| Formula | Symmetry | System | Functional | Remark | Result | experimental value |
|---|---|---|---|---|---|---|
| AlTi3Ge | Pm-3m, no. 221 | - | WC | - | calculated band gap 0.0 eV | - |
| Si4GeSn3 | P2 | - | GFN1-xTB (tight binding) | - | lowest optical phonon at the zone centre (negative if imaginary) 29.39 cm⁻¹ | - |
| SnHfSi2O8 | I-4m2, no. 119 | - | DFT-PBE | - | volume 11 Å³/atom | - |
| TlAsI4 | Cmmm, no. 65 | - | PBE0@PBE | - | calculated band gap 1.5 eV | - |
| TiIn | P4/mmm | on the lattice of TiAl | PET-OMat-S (machine-learned potential) | without LO-TO splitting | highest zone-center phonon 312 cm-1 | - |
| ZrNbSrBaO6 | Pmmm, no. 47 | - | SevenNet-0 (machine-learned potential) | - | shear modulus (Hill average) 57.55 GPa; Young's modulus (Hill average) 153.4 GPa | - |
| AgInCl4 | C2/m | -0.75% biaxial strain in the (100) plane | DFT-r2SCAN | - | calculated smallest direct gap 2.324 eV | - |
| VNbTaN3 | P-6, no. 174 | - | DFT-PBE | doubtful: it includes the strain energy of another functional's geometry | formation energy -1.1 eV/atom | - |
| alpha-MnTe | P63/mmc | -3% biaxial strain in the (0001) plane | DFT (LDA) | - | mean Fermi velocity 3.523 10⁵ m/s; largest spin moment on one atom 4.072 μB; energy relative to the unstrained cell 11.18 meV/atom; mean in-plane stress, positive in tension -2.878 GPa | unstrained MnTe (NiAs type, P63/mmc): ordered moment = 5 μB (for Mn) |
| Heusler LuCu2In | Fm-3m | - | DFT-PBEsol | - | lowest optical phonon at the zone centre (negative if imaginary) 123.9 cm⁻¹ | - |
| PtVSe2Te2 | P2/m, no. 10 | - | r2SCAN+rVV10 | - | magnetic moment 0.3 μB/atom | - |
| Heusler Co2MnGe | - | - | MACE-MPA-0 (machine-learned potential) | - | volume 12 Å³/atom | - |
| K2VF6 | Cmcm | - | PBE+U | - | lattice constant a 5.859 Å; lattice constant b 13.71 Å; lattice constant c 6.960 Å | - |
| TlLa3 | Pm-3m, no. 221 | +1.2% (001) biaxial strain | MS2 | - | density of states within about 0.2 eV of the Fermi level 1.362 states/eV per atom; mean Fermi velocity 2.790 10⁵ m/s | - |
| Ru3TaTi2Ge3 | Amm2, no. 38 | - | DFT-PBE | - | density of states within about 0.2 eV of the Fermi level 0.607 states/eV per atom | - |
| RuCaPbO4 | I4mm, no. 107 | - | MACE-MPA-0 (machine-learned potential) | - | volume 14 Å³/atom | - |
| Al2Ge4O11 | P-1 | - | DFT (LDA) | - | hole mass (harmonic mean over directions) 3.034 m_e | - |
| 2H-InAs | - | -3% biaxial strain in (0001), no Poisson relaxation | PET-OMat-S+D3(BJ) (machine-learned potential) | - | lowest optical phonon at the zone centre (negative if imaginary) 25.53 cm⁻¹ | - |
| Cd5PbS3Se3 | Cm, no. 8 | - | optB88-vdW | - | electron effective mass 0.19 m_e | - |
| IrLaP | I4_1md, no. 109 | - | rev-vdW-DF2 | - | density of states within about 0.2 eV of the Fermi level 0.642 states/eV per atom | - |
| ZnPbCs2Br6 | I4/m, no. 87 | - | DFT-PBE | - | calculated smallest direct gap 2.375 eV | - |
| Mo2Fe | Fmmm | +2% uniaxial strain along [001] | vdW-DF-C09 | - | magnetic moment 0.7 μB/atom | - |
| TiSiO4 | P4122 | - | DFT-PBE | - | density 1.864 g/cm³; mean distance to the nearest neighbour 1.687 Å; lattice constant a 7.951 Å; lattice constant c 7.887 Å | - |
| NiCo2Fe2 | R3m, no. 160 | - | SevenNet-l3i5 (machine-learned potential) | - | volume 11 Å³/atom | - |
| TiMnSrSe4 | Imma, no. 74 | +3% biaxial strain in (001), no Poisson relaxation | DFT-PBEsol | - | density of states within about 0.4 eV of the Fermi level 0.275 states/eV per atom; spin polarisation near the Fermi level 55.08 %; largest spin moment on one atom 4.151 μB; energy relative to the unstrained cell 14.39 meV/atom; mean in-plane stress, positive in tension 2.925 GPa | - |
| AlGa2YP4 | Pm, no. 6 | - | DFT-PBE | - | hole mass (harmonic mean over directions) 0.984 m_e | - |
| HfSiN2O | Cc, no. 9 | - | DFT (LDA) | - | electron effective mass 0.54 m_e | - |
| PtTiSSe3 | P3m1, no. 156 | - | DFT-PBE | - | density of states within about 0.2 eV of the Fermi level 0.306 states/eV per atom | - |
| ZrHfMg4O8 | C2/m, no. 12 | - | DFT-r2SCAN | - | volume 12 Å³/atom | - |
| CuInO | C2/c, no. 15 | under 8 GPa pressure | DFT-r2SCAN | - | longest distance from In to its first shell of neighbours 2.369 Å; change in volume -13.38 % | - |
| CuCl2 | - | sheet, +3% uniaxial strain in its plane, at right angles to a shortest lattice vector | PBEsol+U | doubtful: it relaxed to a cell whose proportions differ from the given one's by over 8% | largest spin moment on one atom 0.556 μB; energy relative to the unstrained cell 0.992 meV/atom; uniaxial stress, positive in tension 0.320 N/m | - |
| GaSc2YN4 | R3m, no. 160 | 20% unlike-species pairs, R3m ordering | DFT-PBE | - | lattice constant a 3.248 Å; lattice constant c 31.18 Å; density 5.325 g/cm³; mean distance to the nearest neighbour 2.259 Å | - |